Simulation summary

MgPt₂In (P4/mmm, no. 123) by DFT-r2SCAN → position of the lowest plasmon resonance 13.67 eV
TaFe₄Pt (F4̄3m, no. 216) by DFT-r2SCAN → position of the lowest plasmon resonance 16.95 eV
tau-Co₂₃B₆ by DFT-r2SCAN → position of the lowest plasmon resonance 17.41 eV
HfTaN (P4/nmm, no. 129) by DFT-r2SCAN → position of the lowest plasmon resonance 15.75 eV, width of the hyperbolic region 0.00 eV
HoNi₂Ge₂ (I4/mmm, no. 139) by DFT-r2SCAN → position of the lowest plasmon resonance 16.32 eV
NbV5C3 (C2/m) by DFT-r2SCAN → position of the lowest plasmon resonance 12.91 eV, width of the hyperbolic region 0.00 eV
1T-palladium diselenide by r²SCAN+rVV10 → position of the lowest plasmon resonance 5.53 eV
Ni₂Zn₃Ge (Fd3̄m, no. 227) by DFT-r2SCAN → position of the lowest plasmon resonance 15.94 eV